Calculations on CsRbBr2F2 (space group Cmcm) with LDA yield an electron effective mass m* of 1.04 m₀.
With HLE16, we obtain for Cs2AuMnBr6 (space group I4/mmm) (remark: doubtful: the gap is so narrow that the bands may be inverted) an electron effective mass m* of 0.35 m₀.
Calculations on Cd2Zn4S2TeSe3 (space group Cm) with mTASK yield an electron effective mass m* of 0.18 m₀.
With mBJ, we obtain for ordered Sn0.125Ge0.25Si0.625 (space group I-42m) an electron effective mass m* of 0.30 m₀.
Calculations on ScSeS (space group P-1) with r²SCAN (remark: doubtful) yield an electron effective mass m* of 0.51 m₀.
Calculations on a 2D sheet of InSiTe3 (space group P-31m) (thickness 1 layer) with r2SCAN+D3(BJ) yield an electron effective mass m* of 0.35 m₀.
Calculations on HgVO3 (space group P-1) with r2SCAN+D3(BJ) yield an electron effective mass m* of 1.49 m₀.
With HSE06, we obtain for Cd6S2Se3Te (space group P31m) an electron effective mass m* of 0.13 m₀.
With r2SCAN+D3(BJ), we obtain for ZrPt4S5Se5 (space group Cm) an electron effective mass m* of 0.48 m₀.
With PBEsol, we obtain for Ge5Si (space group P2_1) an electron effective mass m* of 0.11 m₀.
Calculations on HgTeSe2 (space group C2/m) with r2SCAN+D3(BJ) (remark: doubtful) yield an electron effective mass m* of 0.24 m₀.
With HSE12, we obtain for NiO2 (space group R-3m) an electron effective mass m* of 0.87 m₀.
Calculations on ilmenite-type ZnGeO3 with HSEsol yield an electron effective mass m* of 0.26 m₀.
Calculations on ordered Sc0.75In0.25N (space group C2/c) with PBEsol yield an electron effective mass m* of 0.40 m₀.
Calculations on LaAt3 (space group Cmcm) with rVV10 yield an electron effective mass m* of 1.73 m₀.
Calculations on NaS (space group I4/mmm) with HSE06 yield an electron effective mass m* of 0.54 m₀.
Calculations on CaH4O2BrCl (space group Cm) with WC yield an electron effective mass m* of 0.46 m₀.
Calculations on Sc2C3N6 (space group C2/m) with OFR2 yield an electron effective mass m* of 0.81 m₀.
Calculations on SrY2F8 (space group C2/m) with TASK yield an electron effective mass m* of 2.62 m₀.
Calculations on Rb2PdH4 (space group P42/mnm) with SCAN yield an electron effective mass m* of 0.96 m₀.
With r²SCAN, we obtain for K2Cd2F2Br3Cl (space group Pm) an electron effective mass m* of 0.45 m₀.
Calculations on Na2CdSiSe4 (space group I-42m) with HSEsol yield an electron effective mass m* of 0.20 m₀.
With rev-vdW-DF2, we obtain for a 2D sheet of bulk Janus 2H-MoSSe (2 monolayers) (remark: doubtful) an electron effective mass m* of 0.54 m₀.
With HSE06, we obtain for Ca2V2O7 (space group C2/m) an electron effective mass m* of 1.87 m₀.
With PBEsol, we obtain for K2HfH2F4 (space group Amm2) an electron effective mass m* of 0.96 m₀.
With PBEsol, we obtain for TiSnO4 (space group I41md) an electron effective mass m* of 0.91 m₀.
With MS0, we obtain for Li2RaGeTe3Se (space group Cm) an electron effective mass m* of 0.37 m₀.
With r²SCAN, we obtain for Cs5AuO2Te (space group P4/mmm) (remark: doubtful) an electron effective mass m* of 1.03 m₀.
With LDA, we obtain for TiBrCl (space group Cm) (remark: doubtful) an electron effective mass m* of 1.07 m₀.
With HSE06, we obtain for HfTiNi2Si2 (space group R3m) an electron effective mass m* of 0.57 m₀.
Calculations on Mg4ZrTi3O12 (space group P-1) with HSE06 (remark: doubtful) yield an electron effective mass m* of 0.98 m₀.
Calculations on MgSe (space group Cm) with MS1 yield an electron effective mass m* of 0.23 m₀.